compound, system, theory, remark, lowest-formation-energy charge state with the Fermi level at the valence band edge of amorphous InGaZn4O7 [e], stable charge state at the CBM of amorphous InGaZn4O7 [e]
chlorine interstitial near the heterointerface of an amorphous HfO2 film on amorphous InGaZn4O7, "3.2 Å into the amorphous InGaZn4O7 from interface 2, bonded to 3 Hf + 1 In + 1 Zn at charge +3, bonded to 2 Zn at charge -1", DFT (r2SCAN), one site in one model; shallow levels aren't counted, 1, -1